Computed values

Calculations on a neutral iridium vacancy in RuIrO₄ [Cmmm] (supercell size: 24 atoms, reference: pure elements) with DFT (PBEsol) yield a defect formation energy of 2.78 eV.
Calculations on a neutral molybdenum vacancy (next to 8 Mo) in TiTa₂Mo₅ [I4/mmm] (supercell size: 32 atoms, reference: pure elements) with r2SCAN meta-GGA yield a defect formation energy of 4.57 eV.
With r2SCAN meta-GGA, we obtain for a neutral molybdenum vacancy (14-fold site) in Nb₃WMo₄ [P4/mmm] (supercell size: 32 atoms, reference: pure elements) a defect formation energy of 3.82 eV.
Calculations on a neutral niobium vacancy in ordered Ta₀.₆Nb₀.₄W [P2/m] (supercell size: 40 atoms, reference: pure elements) with DFT (PBEsol) yield a defect formation energy of 3.80 eV.
Calculations on a neutral Co-on-Ni antisite in Co2NiAl3 [P3m1] (54-atom cell, from the pure elements) with MACE-MPA-0 (machine-learned potential) yield a defect formation energy of 0.22 eV.
With r2SCAN meta-GGA, we obtain for a neutral lanthanum vacancy in La₄Si₃ [I4̄3d] (28-atom supercell, La-rich conditions) a defect formation energy of 3.82 eV.
Calculations on a neutral silver vacancy in Ba₂AgCu [P1̄] (supercell size: 32 atoms, reference: pure elements) with WC (remark: doubtful: it includes the strain energy of another functional's geometry) yield a defect formation energy of 1.19 eV.
Calculations on a neutral oxygen interstitial defect in Rb₂As₃ [Fmmm] (30-atom supercell, Rb-rich conditions) with MACE-MPA-0 (machine-learned potential) yield a defect formation energy of -2.30 eV.
Calculations on a neutral tin-on-germanium antisite in ordered Sn₀.₂₅Ge₀.₁₂₅Si₀.₆₂₅ [Cmm2] (supercell size: 32 atoms, reference: pure elements) with DFT-LDA (remark: doubtful: it includes the strain energy of another functional's geometry) yield a defect formation energy of 0.18 eV.
Calculations on a neutral silicon vacancy (site 6 of 6) in SnSi₃C [R3m] (supercell size: 40 atoms, reference: pure elements) with r2SCAN+SOC yield a defect formation energy of -0.62 eV.
With r2SCAN meta-GGA, we obtain for a neutral carbon interstitial defect in CaRu₂P₂ [I4/mmm] (supercell size: 25 atoms, reference: pure elements) a defect formation energy of 1.80 eV.
With HSE06 hybrid DFT, we obtain for a neutral boron vacancy in Pt₂Ni₃B₂ [C2/m] (supercell size: 35 atoms, reference: pure elements) (remark: doubtful: it includes the strain energy of another functional's geometry) a defect formation energy of 1.54 eV.
With DFT (PBEsol), we obtain for a neutral iridium vacancy in La₃IrAu [Cmcm] (supercell size: 30 atoms, reference: pure elements) a defect formation energy of 2.02 eV.
With AM05, we obtain for a neutral fluorine vacancy in K₂PdF₆ [P3̄m1] (supercell size: 27 atoms, reference: pure elements) (remark: doubtful: it includes the strain energy of another functional's geometry) a defect formation energy of 2.62 eV.
With SevenNet-l3i5 (machine-learned potential), we obtain for a neutral boron interstitial defect in Ag₇Al [P1̄] (24-atom supercell, Ag-rich conditions) a defect formation energy of 2.00 eV.
Calculations on a neutral gold vacancy (next to 4 Ag and 8 Au) in Au₃Ag₂ [P4/m] (30-atom supercell, Au-rich conditions) with OFR2 (remark: doubtful: it includes the strain energy of another functional's geometry) yield a defect formation energy of 0.83 eV.
Calculations on a neutral Ga-on-As antisite (site 4 of 5) in In7GaP3As5 [P1] (32-atom cell, from the pure elements) with rev-vdW-DF2 (remark: doubtful: it includes the strain energy of another functional's geometry) yield a defect formation energy of 1.65 eV.
With r2SCAN meta-GGA, we obtain for a neutral gallium-on-aluminum antisite (site 2 of 3) in ScGa₄Al₃N₈ [Cm] (supercell size: 32 atoms, reference: pure elements) a defect formation energy of 1.93 eV.
Calculations on a neutral oxygen vacancy in gillardite (H₆Cu₃NiO₆Cl₂) (supercell size: 36 atoms, reference: pure elements) with r2SCAN meta-GGA yield a defect formation energy of 3.63 eV.
Calculations on a neutral Si vacancy in Ta2Si [Pnma] (24-atom cell, Si-rich) with r2SCAN meta-GGA yield a defect formation energy of 3.60 eV.
Calculations on a neutral Mg-on-Sn antisite (site 3 of 4) in a sheet of MgSn4ZnO6 (36-atom cell, from the pure elements) with MACE-MPA-0 (machine-learned potential) yield a defect formation energy of -2.08 eV.
With GAM, we obtain for a neutral C-on-N antisite (site 3 of 3) in Ti4V2C3N3 [P3m1] (48-atom cell, from the pure elements) (remark: doubtful: it includes the strain energy of another functional's geometry) a defect formation energy of 1.13 eV.
Calculations on a neutral zinc vacancy in Cd₃ZnSTe₃ [Amm2] (supercell size: 32 atoms, reference: pure elements) with DFT (PBEsol) yield a defect formation energy of 1.62 eV.
With HSE06+D3(BJ), we obtain for a neutral selenium-on-sulfur antisite in TaPtSSe₃ [P3m1] (supercell size: 24 atoms, reference: pure elements) (remark: doubtful: it includes the strain energy of another functional's geometry) a defect formation energy of 0.29 eV.
With rMS-RPBEl, we obtain for a neutral palladium-on-indium antisite (site 2 of 2) in Mg₁₂PdIn₃ [P4/mmm] (supercell size: 32 atoms, reference: pure elements) (remark: doubtful: it includes the strain energy of another functional's geometry) a defect formation energy of -0.90 eV.
With optB86b-vdW, we obtain for a neutral copper vacancy (site 4 of 5) in NiCu₇ [P2/m] (32-atom supercell, Ni-rich conditions) (remark: doubtful: it includes the strain energy of another functional's geometry) a defect formation energy of 1.16 eV.
With HSE06 hybrid DFT, we obtain for a neutral scandium-on-yttrium antisite (site 1 of 3) in Y₃Sc₂InN₆ [P4mm] (supercell size: 48 atoms, reference: pure elements) (remark: doubtful: it includes the strain energy of another functional's geometry) a defect formation energy of -0.34 eV.
Calculations on a neutral zinc vacancy (site 1 of 2) in Mg₃Zn₄O₇ [C2/m] (supercell size: 42 atoms, reference: pure elements) with r2SCAN meta-GGA yield a defect formation energy of 5.15 eV.
Calculations on a neutral tellurium vacancy (site 7 of 7) in ordered CdSe₀.₁₂₅Te₀.₈₇₅ [R3m] (supercell size: 48 atoms, reference: pure elements) with r2SCAN meta-GGA yield a defect formation energy of 2.86 eV.
With r2SCAN meta-GGA, we obtain for a neutral Ge vacancy (site 7 of 11) in SnGe15 [Amm2] (32-atom cell, Sn-rich) (remark: doubtful) a defect formation energy of 1.83 eV.
With optB86b-vdW, we obtain for a neutral Sn vacancy in MgPtSn [F-43m] (24-atom cell, from the pure elements) (remark: doubtful: it includes the strain energy of another functional's geometry) a defect formation energy of 2.67 eV.
With r2SCAN meta-GGA, we obtain for a neutral tantalum vacancy (site 1 of 2) in Ta₃W₂N₅ [P6̄m2] (supercell size: 40 atoms, reference: pure elements) a defect formation energy of 1.22 eV.